Simulation summary

Compound & Symmetry & System & Method & Remark & Result & lab value \\
\hline
PtZn3 & Pm-3m & (111) surface & RPBE & - & E$_{ad}$ of H using RPBE -0.03 eV & - \\
monoclinic SrLa$_4$O$_7$ & No. 12 & - & HSE06 & - & calculated band-gap energy 4.19 eV & - \\
monoclinic NaAg$_3$Ge$_2$O$_6$ & No. 12 & - & r²SCAN & - & formation energy -1.26 eV atom⁻¹ & - \\
orthorhombic Ti$_3$BN & No. 63 & (001) slab & PBEsol & - & surface energy γ 2.75 J m⁻² & - \\
wolframite-type ScTaO4 & P2/c & gap: G0W0 & G₀W₀@r²SCAN & - & calculated smallest direct gap from G₀W₀, neglecting the electron–hole interaction 6.35 eV & - \\
cubic La$_2$Pt$_2$O$_7$ & No. 227 & (211) slab & r²SCAN & - & electron work function 4.86 eV & - \\
Ti2TaCN2 & P4/nmm & interstitial H & r²SCAN & - & H binding energy (one added atom) -2.21 eV; lattice volume expansion due to a single hydrogen interstitial 4.2 Å3; change in the cell's net magnetic moment due to a single hydrogen interstitial 0.00 μ_B & - \\
tetragonal Th$_2$SnO$_5$ & No. 129 & - & HSE06 & - & calculated band-gap energy 2.78 eV & - \\
brookite TiO$_2$ & - & - & r²SCAN+U & - & B$_0$ 217 GPa & TiO2 (rutile, P42/mnm): bulk modulus 211.5 GPa (adiabatic) \\
monoclinic Bi$_2$GaZrVO$_9$ & No. 8 & (010) slab & r²SCAN+rVV10 & - & ionisation potential from a semi-local functional 9.67 eV; depth of the conduction band minimum below the vacuum level in semilocal DFT 8.11 eV & - \\
trigonal RuSi$_{15}$C$_{16}$ & No. 156 & (0001) slab & r²SCAN & may be polar & surface energy γ 3.00 J m⁻² & - \\
monoclinic KYSiS$_4$ & No. 4 & - & HSE06 & - & calculated band-gap energy 3.87 eV & - \\
monoclinic Ga$_7$As$_3$O$_{18}$ & No. 14 & - & r²SCAN+rVV10 & - & mean atomic volume 9.5 Å³ per atom & - \\
monoclinic HgIr$_2$Se$_4$ & No. 11 & - & r²SCAN & - & density 8.53 g/cc; decomposition energy ΔE$_d$ (compound minus competing phases) 87 meV per atom; crystal binding energy relative to isolated atoms 3.83 eV atom⁻¹ & - \\
half-Heusler TiCoSb & - & slab: large & r²SCAN & −0.17 eV on another face & r²SCAN ΔE$_{ads}$(N) -1.21 eV & - \\
orthorhombic Zr$_3$As & No. 63 & (010) slab & r²SCAN & - & electron work function 3.65 eV & - \\
Ge2Ru3O10 & P-421m & - & r²SCAN & - & mean atomic volume 10.1 Å³ per atom & - \\
tetragonal MoZn$_4$In$_7$Sn$_4$Sb$_{16}$ & No. 81 & - & r²SCAN+rVV10 & - & mean atomic volume 32.6 Å³ per atom & - \\
Sb3TeSe3 & I-43m & (211) surface & r²SCAN+rVV10 & - & surface energy γ 0.26 J m⁻² & - \\
Cs2LuF5 & Cmcm & - & HSE06 & - & calculated E$_g$^dir 7.68 eV; calculated E$_g$^SOC 7.57 eV & - \\
orthorhombic SiB$_2$O$_5$ & No. 19 & hydrogen in an interstitial position (H$_{i}$) & the study of a defect (r²SCAN, against HSE06's band edges) & - & E$_f$(defect) at E$_F$ = (E$_V$ + E$_C$)/2 for the most favorable chemical potentials 2.07 eV & - \\
monoclinic CaO$_2$ & No. 15 & - & r²SCAN+rVV10 & - & shear elastic modulus 48 GPa; tensile modulus 124 GPa & - \\
orthorhombic Y$_4$N$_2$Te$_3$ & No. 58 & - & r²SCAN & - & density 5.44 g/cc; decomposition energy ΔE$_d$ (compound minus competing phases) 80 meV per atom; crystal binding energy relative to isolated atoms 5.39 eV atom⁻¹ & - \\
orthorhombic Fe$_5$Co$_9$NiSi$_5$ & No. 44 & - & r²SCAN & - & formation energy -0.39 eV atom⁻¹ & - \\